First-principles data

tetragonal Al2InN4Y (space group P-42m) by GGA-PBEsol => εs 11
tetragonal ordered Ga0.4Al0.6P (space group I-4m2), at p = 1.5 GPa by GGA-PBE => εs 11
anhydrite (CaSO4) (space group Cmcm) by GGA-PBEsol => εs 7; vs expt.: static permittivity = 5.6
Ca2ZnN2 (space group I4/mmm) by GGA-PBEsol (remark: doubtful) => εs 15
tetragonal LaCuOSe (lanthanum copper oxyselenide) (space group P4/nmm), (001) plane strained biaxially by -2.4% by GGA-PBEsol => εs 19
ZrSiO4 (space group F-43m) by GGA-PBEsol => εs 4; vs expt.: ZrSiO4 (zircon, I41/amd): static permittivity = 12 (293 K)
AlN (aluminium nitride), -1% [0001] uniaxial strain by GGA-PBEsol => εs 9; vs expt.: unstrained AlN (wurtzite, P63mc): static permittivity = 8.5 (approximate)
YInAlN3 (space group C2/m) by GGA-PBEsol => εs 39
InAlO3 (space group R32) by DFT-LDA => εs 12
orthorhombic HfO4Sn (space group Cmmm) by GGA-PBE => εs 18
tetragonal ordered Hf0.25Ti0.25Zr0.5O2 (space group I-42m), (110) plane strained biaxially by -0.75% by GGA-PBE => εs 40
orthorhombic AuCsTe (space group Pmma), (001) plane strained biaxially by -1.2% by GGA-PBEsol (remark: doubtful) => εs 10
cubic AlF3 (aluminium trifluoride) (space group Pm-3m), +3% [001] uniaxial strain by GGA-PBE => εs 5; vs expt.: unstrained AlF3 (R-3c): static permittivity = 6
trigonal ordered Ga0.75Al0.25N (space group P3m1) by GGA-PBEsol => εs 10
trigonal Al2B3GaN6 (space group P3m1), [11-20]–[1-100] shear strain: +3% by GGA-PBEsol => εs 10
rhombohedral ordered Sc0.5In0.5N (space group R-3m), +3% [0001] uniaxial strain, lateral dimensions fixed by GGA-PBE => εs 63